Simulation summary

r2SCAN meta-GGA predicts that orthorhombic Pd<sub>3</sub>AuIn intermetallic (Cmcm) has a mean Bader basin volume (Pd) of 16.3 Å³, a mean Bader basin volume (Au) of 19.5 Å³ and a mean Bader basin volume (In) of 15.5 Å³.
r2SCAN meta-GGA predicts that orthorhombic YCuGeSe<sub>3</sub> (Cmcm) has a hole density of states mass of 2.0 m_e, an effective density of valence states at 300 K of 6.9e+19 per cm³ and a distance to the next valence band of 0.21 eV.
r2SCAN meta-GGA predicts that BaMg2ZnSi (I4mm) has an interband ε2 (3 eV) of 12 and an interband ε2 (5 eV) of 5.0.
r2SCAN+rVV10 gives monoclinic Y<sub>6</sub>Bi<sub>2</sub>AsTe<sub>3</sub> (C2/m) an electrons per atom (filled shells, Y 4d) of 2.1, an electrons per atom (filled shells, Bi 6s) of 1.6, a band centre from the Fermi level (filled shells, Bi 6s) of -11.47 eV, an electrons per atom (filled shells, Bi 6p) of 3.9, a band centre from the Fermi level (filled shells, Bi 6p) of -2.86 eV and an electrons per atom (filled shells, As 4s) of 1.5.
r2SCAN meta-GGA gives monoclinic Zr<sub>2</sub>PtGe<sub>2</sub> (zirconium platinum germanide) (C2/m) a shear modulus of 69.2 GPa, a Young's modulus of 181 GPa, a Poisson ratio of 0.31, a density of 9.57 g/cm³, a hydrostatic bulk modulus of 154 GPa and a universal anisotropy index of 0.38.
r2SCAN meta-GGA gives tetragonal Sc<sub>2</sub>Re<sub>3</sub>Si<sub>4</sub> (scandium rhenium silicide) (P4<sub>1</sub>2<sub>1</sub>2) a formation energy of -0.7 eV per atom.
r2SCAN meta-GGA predicts that monoclinic LaY<sub>2</sub>Co<sub>2</sub> intermetallic (C2/c) has a nearest neighbours (Co–Co) of 2.22 Å, a nearest neighbours (Y–Co) of 2.78 Å and a nearest neighbours (La–Co) of 2.80 Å.
r2SCAN meta-GGA gives hexagonal KNbSe<sub>2</sub> (potassium niobium selenide) (P6<sub>3</sub>/mmc) a distance to the next valence band of 0.46 eV.
r2SCAN meta-GGA gives tetragonal SrLaGe<sub>4</sub> (strontium lanthanum germanide) (I-4m2) a resistivity times mean free path along worst axis of 29.3 ×10⁻¹⁶ Ω m².
r2SCAN+rVV10 predicts that monoclinic K<sub>3</sub>NaAg<sub>2</sub>As<sub>2</sub> (potassium sodium silver arsenide) (Pm) has a volume of 28 Å³ per atom.
r2SCAN meta-GGA predicts that cubic ScNiPdIn intermetallic (F-43m) has an electrons per atom (filled shells, Sc 3d) of 1.8, a band centre from the Fermi level (filled shells, Sc 3d) of -2.39 eV, an electrons per atom (filled shells, Ni 3d) of 8.9, a band centre from the Fermi level (filled shells, Ni 3d) of -1.65 eV, an electrons per atom (filled shells, Pd 4d) of 9.3 and a band centre from the Fermi level (filled shells, Pd 4d) of -3.59 eV.
r2SCAN meta-GGA gives Ba3Au2 (R-3c) a colour CIELAB (L*) of 84, a colour CIELAB (a*) of 0.00, a colour CIELAB (b*) of 6 and a colour CIELAB (C*) of 6.
r2SCAN+U shifted to the HSE06 gap gives trigonal NiGaAtO<sub>6</sub> (P-31c) a refractive index at 589 nm (across c) of 2.46 and a refractive index at 589 nm (along c) of 2.59.
r2SCAN + SOC predicts that triclinic AgCo<sub>2</sub>F<sub>12</sub> (silver cobalt fluoride) (P-1) has an orbital moments (spins along [0.02 0.97 1], Ag) of 0.048 μB, an orbital moments (spins along [0.02 0.97 1], Co) of 0.029 μB, an orbital moments (spins along [−0.26 1 −0.41], Ag) of 0.038 μB and an orbital moments (spins along [−0.26 1 −0.41], Co) of 0.030 μB.
r2SCAN + SOC gives tetragonal Ti<sub>2</sub>NbFe<sub>3</sub> intermetallic (P4/mmm) a magnetic anisotropy constant of -0.24 MJ/m³, a magnetic anisotropy energy of -0.042 meV per magnetic atom and a spin magnetisation of 0.29 T.
r2SCAN+rVV10 gives monoclinic Sn<sub>2</sub>SiS<sub>4</sub> (P2<sub>1</sub>/c) a gap slope with pressure of -158 meV/GPa, a calculated gap slope with log volume of 3.34 eV, a calculated least direct gap slope with log volume of 2.98 eV and a hydrostatic bulk modulus of 21.1 GPa.
r2SCAN meta-GGA gives rhombohedral YNi<sub>2</sub>RuGa<sub>4</sub> intermetallic (R-3m) a permittivity at 633 nm (ε1) of -1.6 and a permittivity at 633 nm (ε2) of 17.
r2SCAN+rVV10 predicts that monoclinic RbAgI<sub>4</sub> (rubidium silver iodide) (C2/m) has a formation energy of -0.6 eV per atom.
r2SCAN+rVV10 gives triclinic C<sub>12</sub>H<sub>16</sub>Cl<sub>3</sub>Cu<sub>3</sub>N<sub>4</sub> (P-1) a formation energy of -0.2 eV per atom.
r2SCAN meta-GGA gives cubic Cu<sub>6</sub>NiGeS<sub>8</sub> (F-43m) an electrons per atom (filled shells, Ge 4p) of 2.2, an electrons per atom (filled shells, S 3p) of 4.8 and a band centre from the Fermi level (filled shells, S 3p) of -3.91 eV.
r2SCAN meta-GGA gives orthorhombic Mn<sub>3</sub>Fe intermetallic (Immm) a mean Bader charge (Mn) of 0.13 e and a mean Bader charge (Fe) of -0.39 e.
r2SCAN meta-GGA gives SrRu2GeN (Cmcm) a mean Bader basin volume (Sr) of 16.3 Å³, a mean Bader basin volume (Ru) of 18.0 Å³, a mean Bader basin volume (Ge) of 16.5 Å³ and a mean Bader basin volume (N) of 12.5 Å³.
r2SCAN meta-GGA predicts that ScFeRhIr (F-43m) has an interband ε2 (0.5 eV) of 66, an interband ε2 (0.75 eV) of 44, an interband ε2 (1 eV) of 33, an interband ε2 (1.25 eV) of 35, an interband ε2 (1.5 eV) of 34 and an interband ε2 (2 eV) of 23.
r2SCAN meta-GGA gives tetragonal EuRhGeH (P4/nmm) a volume of 17 Å³ per atom.
r2SCAN meta-GGA predicts that tetragonal Ti<sub>5</sub>TaAl<sub>4</sub> intermetallic (P4/mmm) has a nearest neighbours (Ti–Al) of 2.77 Å and a nearest neighbours (Ti–Ta) of 2.81 Å.
r2SCAN meta-GGA predicts that tetragonal Ca<sub>3</sub>MgS<sub>4</sub> (calcium magnesium sulfide) (P4/mmm) has a mean Bader basin volume (Ca) of 12.9 Å³, a mean Bader basin volume (Mg) of 6.5 Å³ and a mean Bader basin volume (S) of 32.4 Å³.
r2SCAN meta-GGA predicts that monoclinic Ag<sub>3</sub>Cu<sub>2</sub>PuO<sub>6</sub> (silver copper plutonium oxide) (C2/m) has an electron density of states mass of 25 m_e, an effective density of conduction states at 300 K of 3.1e+21 per cm³, a distance to the next conduction band of its spin of 0.00 eV, a hole mass of 4.4 m_e, a hole density of states mass of 5.0 m_e and an effective density of valence states at 300 K of 2.8e+20 per cm³.
r2SCAN+rVV10 predicts that orthorhombic YbBr<sub>2</sub> (ytterbium bromide) (Pbca) has a shear modulus of 16.8 GPa, a Young's modulus of 43.1 GPa, a Poisson ratio of 0.28, a density of 6.44 g/cm³, a hydrostatic bulk modulus of 32.4 GPa and a universal anisotropy index of 0.33.
r2SCAN+rVV10 predicts that monoclinic Rb<sub>8</sub>Ru<sub>3</sub>O<sub>8</sub> (rubidium ruthenium oxide) (C2/m) has a magnetisation of 0.052 T and a spin polarisation at Fermi level of -100 %.
r2SCAN meta-GGA gives monoclinic Sc<sub>5</sub>SiS<sub>5</sub> (C2/m) a shear modulus of 58.3 GPa, a Young's modulus of 142 GPa, a Poisson ratio of 0.22, a density of 3.16 g/cm³, a hydrostatic bulk modulus of 83.3 GPa and a universal anisotropy index of 0.37.
r2SCAN meta-GGA gives LaTiP2 (R-3m) a nearest neighbours (Ti–P) of 2.58 Å and a nearest neighbours (La–P) of 2.93 Å.
r2SCAN+rVV10 predicts that triclinic In<sub>2</sub>USnCl<sub>8</sub> (indium uranium tin chloride) (P-1) has a field gradient Vzz (In) of -6.78 ×10²¹ V/m², a field gradient's asymmetry (In) of 0.60, a quadrupole coupling size (In) of 127 MHz, a highest NQR line (In) of 20.5 MHz, a field gradient Vzz (Sn) of -7.48 ×10²¹ V/m² and a field gradient's asymmetry (Sn) of 0.59.